1. amorphous InGaZnO4 of low density (4.75 g/cm³), O atom (bonded to 1 In, 1 Ga and 1 Zn; to 2 In, 1 Ga and 1 Zn without the defect; 3.72 Å from the defect) at an O vacancy (charge +2; the missing O was bonded to 1 In and 2 Ga; nearest metals Ga at 1.9 Å, Ga at 2.0 Å, In at 2.4 Å, Ga at 3.3 Å and Ga at 3.5 Å): r2SCAN (remark: not checked against measurements; a learned potential made the glass; without the cell's charged background, about 0.2 eV higher per unit of positive charge; with the core hole its sign may differ) initial-state O 1s core-level binding energy shift relative to the O average in the defect-free film 0.60 eV, ΔE_B(O 1s, initial state) with respect to the same site in the defect-free cell 0.50 eV